PBEsol gives TlYbSe2 (P63/mmc) an elastic constant C33 of 86.98 GPa, an elastic constant C44 of 27.06 GPa, a Poisson's ratio (Hill average) of 0.266, a longitudinal speed of sound in a polycrystal of 3.129 km/s, a transverse speed of sound in a polycrystal of 1.767 km/s and an elastic Debye temperature of 195.3 K.
r2SCAN predicts that HgCdTe₂ (P4̄m2) has an elastic constant C33 of 50.84 GPa, an elastic constant C44 of 19.76 GPa, a Poisson's ratio (Hill average) of 0.345, a longitudinal speed of sound in a polycrystal of 2.972 km/s, a transverse speed of sound in a polycrystal of 1.444 km/s and an elastic Debye temperature of 147.1 K.
LDA predicts that SiSn (P3m1) has an elastic constant C33 of 142.4 GPa, an elastic constant C44 of 36.00 GPa, a Poisson's ratio (Hill average) of 0.233, a Vickers hardness (empirical estimate) of 6.502 GPa, a longitudinal speed of sound in a polycrystal of 5.116 km/s and a transverse speed of sound in a polycrystal of 3.019 km/s.
r2SCAN predicts that MgHg3Te4 (P-4m2) has an elastic constant C33 of 48.78 GPa, an elastic constant C44 of 19.49 GPa, a Poisson's ratio (Hill average) of 0.344, a longitudinal speed of sound in a polycrystal of 2.927 km/s, a transverse speed of sound in a polycrystal of 1.427 km/s and an elastic Debye temperature of 145.8 K.